Task: estimate the ωB97M-V/SMD//B3LYP-D4 result for the aqueous cleavage of the Ge-O bond of Ge(OH)F2-OSiH3 (a cluster model of SiGe's oxide) by HF (3 further explicit waters, etchant at 1 mol/L, associative path) (remark: this method missed its lab check; another path, with a much lower barrier, may be taken instead).
Answer: gas-phase electronic energy term in the Gibbs free energy barrier ΔG‡ at 25 °C -6.5 kJ/mol, continuum solvation component of the Gibbs free energy barrier at 25 °C 52.2 kJ/mol, ZPE correction to the activation free energy at 25 °C -4.1 kJ/mol, thermal enthalpy contribution to ΔG‡ at 25 °C 0.9 kJ/mol and −TΔS contribution to ΔG‡ at 25 °C -3.6 kJ/mol

Q: What does rev-vdW-DF2 give for the dissociation of adsorbed CF$_3$ into adsorbed CF$_2$ and F on Ir(100) (remark: this method missed its lab check)?
A: The forward barrier E$_a$,fwd, referenced to the adsorbed reactant is 0.28 eV.

Task: estimate the r2SCAN+rVV10 result for Mg/Ta co-substituted AlN in the layered hexagonal phase, kept flat, with cation-site fractions of 25% and 12.5%, respectively (Al$_{30}$Mg$_{12}$Ta$_6$N$_{48}$ SQS supercell, one configuration, coherent with wurtzite (0001) at -3% biaxial strain).
Answer: effective number of nearest neighbors of N 3.4 and average bond length l$_{av}$ of N 1.828 Å

Task: estimate the r²SCAN result for a Ga atom (bonded to 4 O; 3.72 Å from the defect) at an O vacancy holding one H (charge +1; as H on metal; the missing O was bonded to 1 In and 2 Ga; nearest metals Ga at 1.9 Å, Ga at 1.9 Å, In at 2.4 Å, In at 3.4 Å and Ga at 3.5 Å) in amorphous InGaO_x (In/Ga = 1/1) (remark: such values missed their lab check; a learned potential made the glass).
Answer: ⁷¹Ga C_Q 6.9 MHz and electric field gradient asymmetry parameter 0.87

Q: What does RPBE give for the Ni_4 cluster on W(110) with a 1/2 ML (2×1) O overlayer in threefold hollows (lowest-energy structure found, unreacted with the surface) (remark: the same calculation in r2SCAN+rVV10 missed its lab check; a larger cell may hold a lower, longer shape; rests on an intact structure that is metastable against reacting with the surface; a cluster reacted with the surface in this method)?
A: The binding energy per atom relative to isolated adatoms (positive = bound) is -0.03 eV, the ΔE for detaching one adatom to infinite separation on the surface is -0.56 eV, the energy per metal atom referenced to the bulk phase of the metal is 0.74 eV, the per-atom atomization energy of the supported cluster, to free atoms and the bare surface is 3.39 eV and the E$_{frag}$ (2 + 2 atoms, fragments adsorbed) is -0.44 eV.

Task: estimate the r2SCAN+rVV10 result for the band of the antisymmetric Si-Cl stretch of Cl bonded to Si (one mode per cell) at the reacting site before the step O-H* + O-Si(nPr)Cl2* → (O)2Si(nPr)Cl* + HCl (earlier: Si(nPr)Cl3 binds at O-H and loses Cl as HCl) on amorphous SiO$_2$ with 4.1 OH/nm² (in-plane cell area of 1.5 nm²) (remark: not checked against measurements; one small patch, and a learned potential made the glass).
Answer: per-cell infrared absorption intensity for light polarized normal to the surface 6.3 km/mol

Q: What does r²SCAN give for Mg/Sn co-doped zinc-blende GaN (12.5% Mg and 12.5% Sn, as fractions of cation sites) (zero stress, one Ga$_{36}$Mg$_6$Sn$_6$N$_{48}$ special quasirandom structure (SQS)) (remark: not checked against measurements)?
A: The relative energy with respect to the wurtzite phase is -1.3 meV per formula unit.

Q: What does LAK on r2SCAN geometries give for a Zn atom (bonded to 4 O; 3.49 Å from the defect) at interstitial H (charge -1; as H on metal; nearest metals Zn at 1.7 Å, Zn at 1.7 Å, Zn at 2.6 Å, Zn at 2.7 Å and Zn at 2.9 Å) in amorphous InZnO_x (In/Zn = 1/2) (remark: such values missed their lab check; a learned potential made the glass; usually not the lowest form at this charge; includes a lasting rearrangement of the glass)?
A: The ⁶⁷Zn quadrupolar coupling constant C_Q is 21.7 MHz.

Q: What does r²SCAN give for an O atom (neighbours Ga at 1.88 Å (which has 4 O), Ga at 1.89 Å (4 O), Ga at 1.91 Å (4 O)) in amorphous Ga-Zn oxide (Ga:Zn = 5:1) (defect-free, quenched sample 5) (remark: not checked against measurements; a learned potential made the glass)?
A: The O 1s XPS binding energy shift (initial-state approximation) referenced to the mean of all O sites in the defect-free film is 0.61 eV.

Task: estimate the rev-vdW-DF2 result for the reaction Cu(hfac)* + H* → Cu* + Hhfac* on Al/Cu-terminated θ-CuAl2(101) (Hhfac: hexafluoroacetylacetone (enol), hfac: hexafluoroacetylacetonate) (remark: the saddle is only one stage's, and another may be higher; a lower path, on which other bonds change too, may exist; the barrier may be far too high, as the path may not begin at the reactant's lowest pose; DFT didn't follow the whole path).
Answer: TS Cu···C distance (bond cleavage) 2.29 Å, d$_{TS}$(O-H), forming bond 1.38 Å, magnitude of the imaginary vibrational wavenumber at the saddle point, slab kept rigid 1316 1/cm, net Bader charge of the adsorbate at the transition state -3.17 e and zero-point energy contribution to the forward activation barrier -0.07 eV

Task: estimate the r2SCAN+rVV10 result for zinc blende Zn$_{0.67}$Mg$_{0.33}$O doped with Ce on 4.17% of cation sites, charge-compensated by cation vacancies on 4.17% of cation sites (zero stress, one Zn$_{28}$Mg$_{16}$Ce$_2$O$_{48}$ special quasirandom structure (SQS)).
Answer: effective number of nearest neighbors of Zn 4.0, average bond length l$_{av}$ of Zn 1.969 Å, effective number of nearest neighbors of Mg 4.0, average bond length l$_{av}$ of Mg 1.958 Å, effective number of nearest neighbors of Ce 4.6 and average bond length l$_{av}$ of Ce 2.198 Å

Q: What does rev-vdW-DF2 give for the band of the symmetric Mo-C stretch of CH bonded to two C and two Mo (mixed with the Mo-C stretch of CH bonded to two C and Mo; skeletal bend at CH bonded to two C and two Mo; one mode per cell) at the reacting site after the step RuCp2 → Ru(C5H5)* + C5H5* on pristine Mo(110) slab (in-plane cell area of 1.1 nm²) (remark: such values missed their lab check in r2SCAN+rVV10; the product may have lower forms)?
A: The harmonic frequency is 347 1/cm.